Calculated properties

When C14 Laves phase Co₂Nb is calculated with r2SCAN, the rms displacement along one axis at 0 K (Nb) is 0.039 Å and the rms displacement along one axis at 0 K (Co) is 0.041 Å.
When CaMg5S6 (space group C2/m) is calculated with r2SCAN, the rms displacement along one axis at 0 K (Ca) is 0.048 Å, the rms displacement along one axis at 0 K (Mg) is 0.060 Å and the rms displacement along one axis at 0 K (S) is 0.051 Å.
When In₄S₉Sb₂ (space group P-3c1) is calculated with r2SCAN, the rms displacement along one axis at 0 K (In) is 0.043 Å, the rms displacement along one axis at 0 K (Sb) is 0.044 Å and the rms displacement along one axis at 0 K (S) is 0.056 Å.
When BaFe₂O₁₄P₄ (space group C2/c) is calculated with r2SCAN+U, the rms displacement along one axis at 0 K (Ba) is 0.044 Å, the rms displacement along one axis at 0 K (Fe) is 0.040 Å, the rms displacement along one axis at 0 K (P) is 0.040 Å and the rms displacement along one axis at 0 K (O) is 0.059 Å.
When Mg₁₄ZnMnO₁₆ (magnesium zinc manganese oxide) (space group Pmmm) is calculated with r2SCAN+U, the rms displacement along one axis at 0 K (Mg) is 0.047 Å, the rms displacement along one axis at 0 K (Zn) is 0.039 Å, the rms displacement along one axis at 0 K (Mn) is 0.039 Å and the rms displacement along one axis at 0 K (O) is 0.051 Å.
We ran r2SCAN on AsPRh (space group P2₁/c) and found that its rms displacement along one axis at 0 K (Rh) is 0.030 Å, its rms displacement along one axis at 0 K (As) is 0.035 Å and its rms displacement along one axis at 0 K (P) is 0.042 Å.
We ran r2SCAN on Heusler Co₂SnZr (space group Fm-3m) and found that its rms displacement along one axis at 0 K (Co) is 0.042 Å, its rms displacement along one axis at 0 K (Zr) is 0.033 Å and its rms displacement along one axis at 0 K (Sn) is 0.032 Å.
When Ni3Cu (space group Pm-3m) is calculated with r2SCAN, the rms displacement along one axis at 0 K (Ni) is 0.040 Å and the rms displacement along one axis at 0 K (Cu) is 0.038 Å.
We ran r2SCAN+U on Ca₅MnO₆ (calcium manganese oxide) (space group C2/m) and found that its rms displacement along one axis at 0 K (Ca) is 0.044 Å, its rms displacement along one axis at 0 K (Mn) is 0.048 Å and its rms displacement along one axis at 0 K (O) is 0.058 Å.
We ran r2SCAN on TbCo2B2 (space group I4/mmm) and found that its rms displacement along one axis at 0 K (Tb) is 0.032 Å, its rms displacement along one axis at 0 K (Co) is 0.035 Å and its rms displacement along one axis at 0 K (B) is 0.058 Å.
We ran r2SCAN on CaMnOSe (space group Cmc2₁) and found that its rms displacement along one axis at 0 K (Ca) is 0.051 Å, its rms displacement along one axis at 0 K (Mn) is 0.050 Å, its rms displacement along one axis at 0 K (O) is 0.059 Å and its rms displacement along one axis at 0 K (Se) is 0.044 Å.
We ran r2SCAN on Ag2ScInO4 (space group P-3m1) and found that its rms displacement along one axis at 0 K (Ag) is 0.045 Å, its rms displacement along one axis at 0 K (Sc) is 0.042 Å, its rms displacement along one axis at 0 K (In) is 0.033 Å and its rms displacement along one axis at 0 K (O) is 0.053 Å.
We ran r2SCAN on La3Si2O8F (space group C2/c) and found that its rms displacement along one axis at 0 K (La) is 0.034 Å, its rms displacement along one axis at 0 K (Si) is 0.041 Å, its rms displacement along one axis at 0 K (O) is 0.058 Å and its rms displacement along one axis at 0 K (F) is 0.071 Å.
When La₄N₂Te₃ (space group Pnma) is calculated with r2SCAN+rVV10, the rms displacement along one axis at 0 K (La) is 0.036 Å, the rms displacement along one axis at 0 K (N) is 0.059 Å and the rms displacement along one axis at 0 K (Te) is 0.041 Å.
We ran r2SCAN on Ca10(AsO4)6Se (space group P-3) and found that its rms displacement along one axis at 0 K (Ca) is 0.051 Å, its rms displacement along one axis at 0 K (As) is 0.036 Å, its rms displacement along one axis at 0 K (O) is 0.063 Å and its rms displacement along one axis at 0 K (Se) is 0.046 Å.
When double perovskite MoO₆Sr₂Y is calculated with r2SCAN+U, the rms displacement along one axis at 0 K (Sr) is 0.042 Å, the rms displacement along one axis at 0 K (Y) is 0.034 Å, the rms displacement along one axis at 0 K (Mo) is 0.031 Å and the rms displacement along one axis at 0 K (O) is 0.061 Å.
When Ba2OTe (space group P4/nmm) is calculated with r2SCAN+rVV10, the rms displacement along one axis at 0 K (Ba) is 0.041 Å, the rms displacement along one axis at 0 K (O) is 0.065 Å and the rms displacement along one axis at 0 K (Te) is 0.043 Å.
We ran r2SCAN on RhSi2O(PO4)3 (space group P321) and found that its rms displacement along one axis at 0 K (Rh) is 0.032 Å, its rms displacement along one axis at 0 K (Si) is 0.041 Å, its rms displacement along one axis at 0 K (P) is 0.040 Å and its rms displacement along one axis at 0 K (O) is 0.060 Å.
We ran r2SCAN+rVV10 on Ba₆PdSe₅ (barium palladium selenide) (space group C2/m) and found that its rms displacement along one axis at 0 K (Ba) is 0.041 Å, its rms displacement along one axis at 0 K (Pd) is 0.051 Å and its rms displacement along one axis at 0 K (Se) is 0.047 Å.
We ran r2SCAN on Li₂O₄Te (space group P4₁22) and found that its rms displacement along one axis at 0 K (Li) is 0.086 Å, its rms displacement along one axis at 0 K (Te) is 0.030 Å and its rms displacement along one axis at 0 K (O) is 0.056 Å.
We ran r2SCAN on NZP-type Hf₂O₁₂P₃Rb and found that its rms displacement along one axis at 0 K (Rb) is 0.060 Å, its rms displacement along one axis at 0 K (Hf) is 0.028 Å, its rms displacement along one axis at 0 K (P) is 0.039 Å and its rms displacement along one axis at 0 K (O) is 0.062 Å.
We ran r2SCAN+rVV10 on Ca2BrClF2 (space group P4mm) and found that its rms displacement along one axis at 0 K (Ca) is 0.051 Å, its rms displacement along one axis at 0 K (Br) is 0.046 Å, its rms displacement along one axis at 0 K (Cl) is 0.057 Å and its rms displacement along one axis at 0 K (F) is 0.060 Å.
When Ca6GeO8 (space group Fm-3m) is calculated with r2SCAN, the rms displacement along one axis at 0 K (Ca) is 0.045 Å, the rms displacement along one axis at 0 K (Ge) is 0.034 Å and the rms displacement along one axis at 0 K (O) is 0.055 Å.
When Mg2FeTaO6 (space group R3) is calculated with r2SCAN+U, the rms displacement along one axis at 0 K (Mg) is 0.049 Å, the rms displacement along one axis at 0 K (Fe) is 0.038 Å, the rms displacement along one axis at 0 K (Ta) is 0.027 Å and the rms displacement along one axis at 0 K (O) is 0.053 Å.